First-principles data

NaKTe [F-43m] by DFT-PBEsol → frequency of the highest optical mode at Γ in the computed cell 162.6 1/cm
ordered Mg0.75Cd0.25O [Pm-3m] by MACE-MPA-0 (machine-learned potential) → frequency of the highest optical mode at Γ in the computed cell 542.6 1/cm, ΔE_mix vs. Fm-3m CdO and Fm-3m MgO 124.2 meV/atom
Si2GeN4 [Fd-3m] by DFT-PBEsol → frequency of the highest optical mode at Γ in the computed cell 927.1 1/cm, ΔE_mix vs. Fd-3m Si3N4 and Fd-3m Ge3N4 -55.11 meV/atom
CdCs2Cl3F [I4mm] by PBE+D3(BJ) → frequency of the highest optical mode at Γ in the computed cell 345.9 1/cm